Simulation summary

## Bi3SbTe6 (space group Cm)
PBE+D3(BJ) results
calculated smallest direct gap: 0.157 eV

## AcOBr (space group P4/nmm)
DFT (LDA) results
calculated band gap: 3.80 eV

## aurostibite (AuSb2), neutral Au vacancy (V_Au), 24-atom supercell
DFT (PBE) results
density of states within about 0.4 eV of the Fermi level: 0.477 states/eV per atom

## Ti2SSe3 (space group P3m1), Ta substituting for Ti (next to 6 Se), 1 in 8
MACE-MPA-0 (machine-learned potential) results
remark: doubtful: it includes the strain energy of another functional's geometry
substitution energy: 0.40 eV

## SnC (space group P3m1), (11-20) slab, film 5.4 angstroms in thickness
DFT (LDA) results
remark: doubtful: it includes the strain energy of another functional's geometry
surface energy: 1.20 J/m²

## A15 Nb3Ge, neutral Nb vacancy (V_Nb), 32-atom supercell
DFT (r2SCAN) results
mean outward shift of the defect site's first shell of neighbours: 0.005 Å
largest shift of a host atom: 0.208 Å

## Cu, thin (0001)-oriented layer, around 14 angstroms thick, outermost copper swapped out for cobalt
DFT (PBEsol) results
net magnetic moment: 0.50 μB per atom

## LiGaS2 (space group P3m1), (11-20) slab, film 15.2 angstroms in thickness
PET-MAD-S 1.6 (machine-learned potential) results
surface energy: 0.26 J/m²

## HfTi2N3 (space group I4/mmm)
PET-OMAD-S (machine-learned potential) results
shear modulus (Hill average): 153.8 GPa
Young's modulus (Hill average): 382.6 GPa
elastic constant C11: 462.0 GPa
elastic constant C12: 204.8 GPa
elastic constant C13: 96.69 GPa
elastic constant C33: 520.4 GPa

## Pt2GaSb (space group Pmn21)
DFT (PBEsol) results
density of states within about 0.2 eV of the Fermi level: 0.259 states/eV per atom

## Nb2WMoS8 (space group Pmm2), Ta substituting for Nb (site 2 of 2), 1 in 4
DFT (LDA) results
remark: doubtful: the cells may differ in a second way, such as a distortion that only some of them made, so their differences needn't come from the stated change
density of states within about 0.4 eV of the Fermi level: 0.361 states/eV per atom

## h-MgO (space group P63/mmc), (0001) slab, film 10.6 angstroms in thickness
DFT (PBE) results
surface energy: 0.78 J/m²
observed: MgO (phase not stated): surface energy 1.2 J/m² (single crystal, 77 K, approximate mean effective surface energy to initiate cleavage, pre-cracked and tested at -196 C, double-cantilever beam cleavage)

## inverse spinel MgGa2O4 (space group Imma), neutral Ga-on-Mg antisite (Ga_Mg), 28 atoms per supercell, pure elements as reference
MACE-MPA-0 (machine-learned potential) results
formation energy: 2.44 eV

## PbSi2C3 (space group Imm2), Ge substituting for Si (Ge_Si), 1 in every 10 substituted
DFT (r2SCAN) results
remark: doubtful: it includes the strain energy of another functional's geometry
substitution energy: 1.34 eV

## GeSi3O8 (space group Cmmm), neutral Si vacancy (V_Si) (site 2 of 2), 24 atoms per supercell, pure elements as reference
DFT (PBEsol) results
formation energy: 14.23 eV

## 2H-SnS2, 2D sheet, 2-layer slab
HSE03 results
calculated smallest direct gap: 2.379 eV
observed: bulk SnS2 (CdI2 type (C6), P-3m1): smallest direct gap 2.88 eV (direct transition, optical absorption)